adsorbate-free GaAs(110) at an in-plane lattice strain of −3.0%, reaction PH3(g) → PH2* + H* (dissociative adsorption; PH2 goes to the Ga atom and H to the As atom) at two bonded surface atoms (bare Ga and bare As), in-plane supercell area 1.27 nm² by r2SCAN+rVV10 -> transition-state interatomic distance of the P–Ga bond made in the reaction 2.36 Å, transition-state interatomic distance of the H–As bond made in the reaction 1.72 Å, TS bond length of the P–H bond that is cleaved 1.86 Å, lower bound on the magnitude of the imaginary frequency at the transition state 841 cm⁻¹